Calculated properties

PBEsol predicts that mercury at the aluminum position (Hg_Al) in cesium aluminate [I4_1/amd, #141] (-1% biaxial strain in the (001) plane, 1/8 doping) has an average nearest-neighbor distance at the 4-coordinate dopant site of 2.173 angstrom and a change in average atomic volume of 3.290 %.
PBEsol predicts that the (010) surface of SnIn [C2/m, #12] (film 5.1 angstroms in thickness) has a mean nearest-neighbour distance of 3.176 angstrom, a height difference between the highest and lowest nuclei in the film of 3.238 angstrom and a min. internuclear distance of 3.030 angstrom.
Experimentally, Te (P3121) has an ionisation energy of 4.9 eV (sum of gap and electron affinity). PBE predicts that the (0001) surface of trigonal tellurium (film 6.0 angstroms in thickness) has a valence band maximum below the vacuum level of 5.61 eV.
MACE-MPA-0 (machine-learned potential) gives the (100) surface of SnHfO4 [Cmmm, #65] (film 10.1 angstroms in thickness) a surface energy of 0.95 J m-2.
PBE+D3 gives the (100) surface of In5P3Sb2 [I-4m2] (4.3 Å film) (remark: doubtful: it includes the strain energy of another functional's geometry) a surface energy of 0.55 J m-2.
PBEsol predicts that Cd2MgO3 [P-3m1, #164] has a cell volume per atom of 11.9 Å³ per atom.
r2SCAN gives a neutral Mo vacancy in 2H-MoS2 [P63/mmc] (under +2% of biaxial strain in the (0001) plane, 24-atom cell) a computed HOMO-LUMO gap of 0.000 eV.
PET-OMAD-S (machine-learned potential) predicts that Sn substituting for Zr in cubic BaZrO3 [Pm-3m] (1 in 8) has a substitutional energy of 5.16 eV.